TlBiSe2 (R-3m) by r2SCAN+rVV10 → density 8.05 g/cc, energy above the lowest-energy combination of other phases -48 meV per atom, cohesive energy 3.08 eV/atom
Ba₂Mo₃O₁₀ (C2/m) by r2SCANh → maximum local magnetic moment 0.24 μ_B, volume magnetization μ0M 0.00 T
BiO₄Sc (P2/c) by HSE06 with spin-orbit coupling where it matters, over all directions → me* 0.44 m_0
Ti6GaSb (Pm-3) by DFT-r2SCAN → shear modulus of elasticity 57 GPa, modulus of elasticity in tension 148 GPa
AlCOSc (P6₃mc), temperature: 300, bands: hse06, carriers: electrons, doping: 19 by AMSET (r2SCAN's bands fitted to HSE06's, without spin-orbit coupling) → S (AMSET, ne = 10¹⁹ cm⁻³, T = 300 K) -333 μV K⁻¹, maximum n-type power factor at 300 K (AMSET) 40.8 μW/(cm K²), n-type PF_max at 300 K (AMSET, best axis) 57.9 μW/(cm K²), best-to-worst-axis S²σ ratio at 300 K from AMSET, at the electron concentration that maximizes the best-axis S²σ 8.4, zT_max (n-type, 300 K, assumed κ_lat) 0.77
CsMgVF6 (Imma), temperature: 300, mass of: Mg, mass: 50.9 by Boltzmann equation in r2SCAN+U, with Mg's mass set to 50.9 → mean relative phonon linewidth at 300 K (BTE, r2SCAN+U, one element's mass changed) 4.87 %, interband tunnelling share of the lattice thermal conductivity at 300 K (Boltzmann equation, r²SCAN+U, modified mass for one element) 34.24 %, relative contribution of four-phonon processes to the scattering of heat-carrying modes at 300 K, from the r²SCAN+U Boltzmann transport equation with the atomic mass of one element modified 22.4 %, phonon MFP at 50% κL accumulation at 300 K from the r2SCAN+U BTE with the atomic mass of one element modified 1.5 nm
HfMgO₃ (R3̄) by DFT-r2SCAN → r2SCAN high-frequency relative permittivity 3.71
O₄PbZr (P2/c) by PBE0 (remark: without LO-TO splitting) → highest Γ-point phonon frequency 717 cm^-1
CaO₆V₄ (C2/c) by r2SCAN+U → density 4.94 g/cc, energy above the lowest-energy combination of other phases 18 meV per atom
GaInTe (Imma), temperature: 300 by Boltzmann equation in the hybrid HSE06 → mean fractional phonon linewidth ⟨Γ/ω⟩ at T = 300 K from HSE06 12.7 %
1T-HfTe2 (P-3m1) by DFT-r2SCAN → formation energy per atom -0.99 eV/atom
BPdRh (Fdd2) by DFT-r2SCAN → atomic volume 12.1 Å³ per atom
As₂CuGa₃Se₂ (P4̄m2) by Boltzmann equation in the hybrid HSE06 → relative weight of the Wigner coherence term in κ_lat at 300 K (BTE with the HSE06 hybrid functional) 1.00 %, κL,max/κL,min at 300 K (HSE06, BTE) 1.90, lattice thermal conductivity along the least conductive direction at 300 K (BTE, HSE06) 6.09 W/(m·K), average phonon linewidth-to-frequency ratio at 300 K from the Boltzmann transport equation with HSE06 1.23 %, average lattice thermal conductivity at 300 K (HSE06) 9.75 W/(m·K)
GaNbOs₂ (Fm3̄m) by the Boltzmann equation for a metal (on r2SCAN's electron-phonon coupling, with PBEsol's spin-orbit correction) → electronic mean free path ℓ at T = 300 K from r²SCAN, with any spin–orbit coupling correction included 26.0 nm, phonon-limited electrical resistivity at 300 K (r2SCAN, including any spin-orbit correction) 32.96 uOhm cm, ρ(300 K) for 8 nm × 8 nm wire (r2SCAN, SOC-corrected where applicable) 131.3 uOhm cm, Drude relaxation time at 300 K (r2SCAN, with any spin-orbit correction) 50.2 fs, r2SCAN electrical resistivity anisotropy ratio (max/min, including any SOC correction) 1.00, electrical resistivity due to phonon scattering at 300 K in the direction of highest conductivity (r²SCAN plus any spin-orbit coupling correction) 32.96 uOhm cm
CeO (Fm3̄m) by r2SCAN+rVV10 → bulk modulus B 127 GPa
CuGeS₇Sm₃ (P6₃) by r2SCANh → density 5.30 g/cc, energy above the lowest-energy combination of other phases -49 meV per atom [expt.: density 5.3768 g/cm³ (hexagonal, calculated from X-ray cell)]
AgZn3GaS5 (P1) by phonons at Γ and the response to a field (r2SCAN+rVV10) → low-frequency dielectric constant used as input to AMSET 8.5, effective POP energy 40 meV
Sr3Ge2P4 (P21/c) by DFT-HSE06 → calculated Eg^dir 1.55 eV
Ge₂NiU₂ (C2/m) by DFT-r2SCAN → bulk modulus B 97 GPa
C₄O₃Zr₈ (R3̄m) by DFT-r2SCAN → r2SCAN square-wire resistivity ρ (w = 8 nm, T = 300 K) 54.5 uOhm cm
ThNbC2 (R-3m), (10-14) surface by r2SCAN+rVV10 → E_surf 1.37 J m-2
CuRb₂S₄Ta (Fddd), start: r²SCAN by G0W0 from r2SCAN → smallest vertical quasi-particle gap at the G₀W₀ level with an r²SCAN reference 3.94 eV, smallest vertical gap minus band gap by single-shot GW on r2SCAN orbitals 0.17 eV
Mg3ZnTe4 (P-43m), temperature: 300, grain: 20 by Boltzmann equation in PET-MAD, on a structure that the potential relaxed and DFT didn't → average lattice thermal conductivity at 300 K from the Boltzmann transport equation with a machine-learned potential 12.60 W/(m·K), phonon thermal conductivity in the direction of highest conductivity at 300 K from Boltzmann transport calculations with an ML potential 12.60 W/(m·K), min. principal κL (300 K, BTE, MLIP) 12.60 W/(m·K), κL anisotropy (max/min) at 300 K from the phonon BTE with an ML potential 1.00, isotopically pure mean κL at 300 K (MLIP, BTE) 13.14 W/(m·K), average phonon broadening relative to mode frequency at 300 K from the BTE with a machine-learning force field 0.90 %
Ag₂GeHgS₃Se (Pc) by r2SCAN+rVV10 → density 5.87 g/cc, energy above the lowest-energy combination of other phases 9 meV per atom, cohesive energy 3.16 eV/atom